Crystal  Space group  Case  Method  Remark  Result
La2PdCuO6  -  (11-20) film, about 8 Å thick, with Se for the outermost O  PBEsol+U  doubtful: a missing or small moment may come from starting with too little spin, or none  N(E) within ~0.2 eV of EF 0.438 states/eV per atom
Y4ScAg5  P4/mmm  -  HSEsol  -  N(E) within ~0.2 eV of EF 0.517 states/eV per atom
YRuSi  Pnma  (010) face, 4.3 Å thick layer  BEEF-vdW  -  N(E) within ~0.2 eV of EF 0.612 states/eV per atom
TaMoFe4  P-3m1  (10-10) face, 12.1 Å thick layer  r2SCAN  doubtful  N(E) within ~0.2 eV of EF 0.976 states/eV per atom; DOS spin polarization near EF -3.63 %; highest spin moment of any atom 2.834 μB
B19 WIr  -  (110) face, 10.5 Å thick layer  vdW-DF-C09  -  N(E) within ~0.2 eV of EF 0.815 states/eV per atom
WMoIrAg  -  film, in (001) orientation,, film thickness ~10 Å, plane indexed on the ordered lattice, Ru replacing the outermost Mo atoms  r2SCAN  -  N(E) within ~0.2 eV of EF 1.076 states/eV per atom
BaCaPt2Ga2  P-3m1  (11-20) face, 8.8 Å thick layer  PBEsol  -  N(E) within ~0.2 eV of EF 0.538 states/eV per atom
Y3Te2Se  I4/mmm  (001) face, 9.1 Å thick layer  PBEsol  -  N(E) within ~0.2 eV of EF 0.411 states/eV per atom